Calculated properties

When the band of the antisymmetric deformation of GeH3 bonded to Ge (mixed with the antisymmetric deformation of GeH3 bonded to Si; 3 modes per cell) at the reacting site after the step Ge2H6(g) → GeH3* + GeH3* (at neighbouring atoms of two dimers in one row (bare Si and bare Ge)) on otherwise H-terminated Si(001)-2×1 (2.4 nm² cell) is calculated with r2SCAN+rVV10 (remark: the product may have lower forms), the weight of the assigned motion in the band is 64 %.